Calculated properties

compound  space group  method  remark  E_f [eV/atom]
ZrAl2CaO6  #155  BLYP  doubtful: it includes the strain energy of another functional's geometry  -3.24
BaSrHf2O6  Fm-3m  PBEsol  doubtful  -3.48
CSi3O8  #12  LDA  doubtful: it includes the strain energy of another functional's geometry  -2.24
ordered Sn0.5Si0.5C  #186  PBEsol  -  0.40
Sb2Sr2CdFe2O8  I4/mmm  r²SCAN+rVV10  doubtful: it includes the strain energy of another functional's geometry  -1.69
B3N2Sb  #187  rev-vdW-DF2  -  0.17
Ta5Nb  Pmm2  PET-OMAD-S (machine-learned potential)  -  0.23
BiK3Cl6  #225  r²SCAN  -  -1.74